{"compound": "monoclinic BaLaO6SrTa", "space_group": "#8", "method": "HSE", "heat of formation [eV/atom]": -3.2}
{"compound": "triclinic NOS2", "space_group": "#2", "method": "r²SCAN+D3(BJ)", "computed smallest valence-to-conduction band gap at the same k-point [eV]": 2.548}
{"compound": "tetragonal Al2As2GaP", "space_group": "#119", "system": "[001] axis strained uniaxially by +2%", "method": "GGA-PBEsol", "lowest Γ-point phonon frequency excluding acoustic modes (imaginary reported as negative) [1/cm]": 78.90, "directionally averaged lattice thermal conductivity κL at 300 K [W m⁻¹ K⁻¹]": 28.10, "in-plane (⊥ c) lattice thermal conductivity at 300 K [W m⁻¹ K⁻¹]": 30.87, "directionally averaged lattice thermal conductivity at 300 K without isotope scattering [W m⁻¹ K⁻¹]": 28.49}
{"compound": "BaNbP2O8", "space_group": "C2/m", "method": "GGA-PBEsol", "lowest Γ-point phonon frequency excluding acoustic modes (imaginary reported as negative) [1/cm]": 49.15}
{"compound": "IrAg5", "space_group": "Cmmm", "method": "PET-OMat-S (machine-learned potential)", "bulk modulus K [GPa]": 113}
{"compound": "tetragonal IrPdTi4", "space_group": "#123", "method": "HSE", "volume per atom [Å³/atom]": 16}
{"compound": "chalcopyrite-type Sb2SnZn", "system": "[110] axis strained uniaxially by -3%", "method": "SOGGA", "volume per atom [Å³/atom]": 30}
{"compound": "rhombohedral Cd4S5Te2Zn3", "space_group": "#160", "method": "TM", "remark": "doubtful: it includes the strain energy of another functional's geometry", "heat of formation [eV/atom]": -0.5}